Computed values

Pt2 Sn3 [P6<sub>3</sub>/mmc], r2SCAN structure by r²SCAN + spin-orbit coupling + Boltzmann transport with a constant relaxation time (remark: the same calculation in r2SCAN missed its lab check on Hall coefficients for a constant mean free path; so anisotropic that a polycrystal's value can lie far from the mean) → ordinary low-field Hall coefficient R<sub>H</sub> for B ∥ a at 295 K (negative for electrons) 2.64 ×10⁻¹⁰ m³/C, low-field ordinary Hall coefficient R<sub>H</sub> at 295 K for B ∥ c 0.924 ×10⁻¹⁰ m³/C, 295 K ordinary Hall coeff. (low field, avg. over directions, − for electrons, + for holes) 2.07 ×10⁻¹⁰ m³/C
Ta(NH<sub>2</sub>)F<sub>5</sub>(ads) → Ta(NH<sub>2</sub>)F<sub>4</sub>(ads) + F(ads) on ε-TaN(10-11) (N termination) by RPBE//rev-vdW-DF2 (remark: this method puts whole depositions too far uphill; a bond is so stretched that an adsorbate may be little more than its pieces) → reaction energy at infinite separation of the adsorbed species -2.04 eV